First-principles data

| crystal | symmetry | system | functional | result |
|---|---|---|---|---|
| Hf2TaMo3 | P4mm | - | GGA-PBEsol | (ρλ)_ab 6.004 10⁻¹⁶ Ω m²; ρ_0 × λ (∥ c) 17.78 10⁻¹⁶ Ω m²; VRH Poisson's ratio 0.365; longitudinal wave velocity of the polycrystalline aggregate 4.451 km/s; speed of sound (shear waves, polycrystal) 2.054 km/s; Debye temperature from elastic constants 266.2 K |
| HfTiZnCu | P4mm, #99 | - | r²SCAN | (ρλ)_ab 14.94 10⁻¹⁶ Ω m²; ρ_0 × λ (∥ c) 41.89 10⁻¹⁶ Ω m² |
| ordered W0.5Mo0.5Pt | P4/mmm, #123 | - | r²SCAN | (ρλ)_ab 7.120 10⁻¹⁶ Ω m²; ρ_0 × λ (∥ c) 10.29 10⁻¹⁶ Ω m² |
| Ti2Ni | I4/mmm, #139 | fixed Ti2Au cell | r²SCAN | (ρλ)_ab 12.39 10⁻¹⁶ Ω m²; ρ_0 × λ (∥ c) 8.236 10⁻¹⁶ Ω m² |
| ordered Hf0.5Ti1.5Pd | P4mm, #99 | - | GGA-PBEsol | (ρλ)_ab 10.66 10⁻¹⁶ Ω m²; ρ_0 × λ (∥ c) 16.91 10⁻¹⁶ Ω m²; VRH Poisson's ratio 0.323; longitudinal wave velocity of the polycrystalline aggregate 5.096 km/s; speed of sound (shear waves, polycrystal) 2.607 km/s; Debye temperature from elastic constants 342.3 K |
| RuPdO2 | R-3m, #166 | - | r²SCAN | (ρλ)_ab 6.677 10⁻¹⁶ Ω m² |
| ScSe | P-6m2, #187 | - | rSCAN | (ρλ)_ab 9.553 10⁻¹⁶ Ω m²; ρ_0 × λ (∥ c) 13.40 10⁻¹⁶ Ω m² |
| La2SbTe | P4/mmm, #123 | - | r²SCAN | (ρλ)_ab 23.31 10⁻¹⁶ Ω m²; ρ_0 × λ (∥ c) 23.45 10⁻¹⁶ Ω m² |
| hcp Cd | - | external pressure of 3 GPa | GGA-PBEsol | (ρλ)_ab 12.67 10⁻¹⁶ Ω m²; ρ_0 × λ (∥ c) 10.46 10⁻¹⁶ Ω m² |
| Ti5Cu | P4/mmm, #123 | - | GGA-PBEsol | (ρλ)_ab 9.189 10⁻¹⁶ Ω m²; ρ_0 × λ (∥ c) 18.35 10⁻¹⁶ Ω m²; VRH Poisson's ratio 0.325; longitudinal wave velocity of the polycrystalline aggregate 5.935 km/s; speed of sound (shear waves, polycrystal) 3.021 km/s; Debye temperature from elastic constants 402.3 K |
| ZrTiAu | I4mm, #107 | - | GGA-PBEsol | (ρλ)_ab 19.63 10⁻¹⁶ Ω m²; ρ_0 × λ (∥ c) 19.52 10⁻¹⁶ Ω m²; VRH Poisson's ratio 0.335; longitudinal wave velocity of the polycrystalline aggregate 4.544 km/s; speed of sound (shear waves, polycrystal) 2.265 km/s; Debye temperature from elastic constants 286.1 K |
| V2CuC | R3m, #160 | - | r²SCAN | (ρλ)_ab 8.262 10⁻¹⁶ Ω m²; ρ_0 × λ (∥ c) 9.309 10⁻¹⁶ Ω m² |
| MgSc2Zr | P4mm, #99 | - | r²SCAN | (ρλ)_ab 14.87 10⁻¹⁶ Ω m²; ρ_0 × λ (∥ c) 53.74 10⁻¹⁶ Ω m² |
| Ti2SiN | R3m, #160 | - | r²SCAN | (ρλ)_ab 10.07 10⁻¹⁶ Ω m²; ρ_0 × λ (∥ c) 79.84 10⁻¹⁶ Ω m² |
| RhPd | P4/mmm, #123 | - | LDA | (ρλ)_ab 4.048 10⁻¹⁶ Ω m²; ρ_0 × λ (∥ c) 3.550 10⁻¹⁶ Ω m² |
| BaRhSnGe2 | I4mm, #107 | - | GGA-PBEsol | (ρλ)_ab 22.60 10⁻¹⁶ Ω m²; ρ_0 × λ (∥ c) 17.42 10⁻¹⁶ Ω m²; VRH Poisson's ratio 0.291; longitudinal wave velocity of the polycrystalline aggregate 4.282 km/s; speed of sound (shear waves, polycrystal) 2.324 km/s; Debye temperature from elastic constants 274.0 K |
| Zr3Zn | I4/mmm, #139 | - | GGA-PBEsol | (ρλ)_ab 19.07 10⁻¹⁶ Ω m²; ρ_0 × λ (∥ c) 23.57 10⁻¹⁶ Ω m² |
| Sc3N2 | P-3m1, #164 | - | GGA-PBEsol | (ρλ)_ab 13.75 10⁻¹⁶ Ω m²; ρ_0 × λ (∥ c) 101.2 10⁻¹⁶ Ω m²; VRH Poisson's ratio 0.246; longitudinal wave velocity of the polycrystalline aggregate 7.745 km/s; speed of sound (shear waves, polycrystal) 4.492 km/s; Debye temperature from elastic constants 618.6 K |
| Ir | - | +1.6% biaxial strain parallel to (111), zero out-of-plane strain | vdW-DF2 | (ρλ)_ab 3.951 10⁻¹⁶ Ω m²; ρ_0 × λ (∥ c) 4.086 10⁻¹⁶ Ω m²; strain energy per atom 15.14 meV per atom; average of the two in-plane principal stresses (tension taken as positive) 9.214 GPa |
| LuRuIrGa2 | I-4m2 | - | GGA-PBEsol | (ρλ)_ab 24.06 10⁻¹⁶ Ω m²; ρ_0 × λ (∥ c) 49.46 10⁻¹⁶ Ω m²; VRH Poisson's ratio 0.430; longitudinal wave velocity of the polycrystalline aggregate 3.839 km/s; speed of sound (shear waves, polycrystal) 1.346 km/s; Debye temperature from elastic constants 176.6 K |
| LaScSe2 | R-3m | on the lattice of YScSe2 | GGA-PBEsol | (ρλ)_ab 12.47 10⁻¹⁶ Ω m²; ρ_0 × λ (∥ c) 10.45 10⁻¹⁶ Ω m² |
| YRh3Sn2 | P6mm | - | GGA-PBEsol | (ρλ)_ab 37.62 10⁻¹⁶ Ω m²; ρ_0 × λ (∥ c) 10.08 10⁻¹⁶ Ω m²; VRH Poisson's ratio 0.275; longitudinal wave velocity of the polycrystalline aggregate 5.039 km/s; speed of sound (shear waves, polycrystal) 2.807 km/s; Debye temperature from elastic constants 346.9 K |
| HfPt2In | P4/mmm, #123 | - | GGA-PBEsol | (ρλ)_ab 13.04 10⁻¹⁶ Ω m²; ρ_0 × λ (∥ c) 13.67 10⁻¹⁶ Ω m² |
| TiZn | P4/mmm | - | GGA-PBEsol | (ρλ)_ab 6.371 10⁻¹⁶ Ω m²; ρ_0 × λ (∥ c) 14.27 10⁻¹⁶ Ω m² |